{"compound": "α-cristobalite SiO2(101) with 4.9 single silanols per nm²", "system": "band of the scissor of CH2 bonded to C and N (mixed with the antisymmetric deformation of CH3 bonded to C; 2 modes per cell) at the reacting site after the step O-H* + SiMe3(NEt2) → O-SiMe2(NEt2)* + CH4, 1.6 nm² cell", "method": "rev-vdW-DF2", "remark": "not checked against measurements; the product may have lower forms", "infrared intensity (per cell, field normal to the surface) [km/mol]": 0.9}
{"compound": "Si(111), with one OH on each top Si atom", "system": "band of the bend of OH bonded to Si (mixed with the Si-O stretch of OH bonded to Si; motion of the slab's own bonds; 5 modes per cell) at the reacting site after the step O-H* + HfCl4 → O-HfCl3* + HCl, 1.2 nm² cell", "method": "r2SCAN+rVV10", "remark": "not checked against measurements; an idealized termination; the product may have lower forms", "infrared intensity (per cell, field normal to the surface) [km/mol]": 47}
{"compound": "bare Ru(0001)", "system": "band of the symmetric C-H stretch of CH3 bonded to N (4 modes per cell) at the reacting site after the step Ti(NMe2)4 → Ti(NMe2)3* + NMe2*, 1.0 nm² cell", "method": "GGA-PBEsol", "remark": "not checked against measurements; the product may have lower forms", "infrared intensity (per cell, field normal to the surface) [km/mol]": 83}
{"compound": "β-Si3N4(0001) surface terminated with 6.0 NH2 and 6.0 NH per nm²", "system": "band of the rock of CH2 bonded to C and Ru (mixed with the rock of CH3 bonded to C; twist of CH2 bonded to C and Ru; one mode per cell) at the reacting site after the step Ru(dmbd)(CO)3 → Ru(dmbd)(CO)2* + CO (dmbd = 2,3-dimethylbutadiene), 1.5 nm² cell", "method": "r2SCAN+rVV10", "remark": "not checked against measurements; the product may have lower forms", "infrared intensity (per cell, field normal to the surface) [km/mol]": 2.4}